DFT results

DFT-r2SCAN predicts that cubic AlP has an energy spacing of the two uppermost valence bands of 0.00 eV.
DFT-r2SCAN gives alluaudite-like Na3In2(PO4)3 an energy spacing of the two uppermost valence bands of 0.00 eV.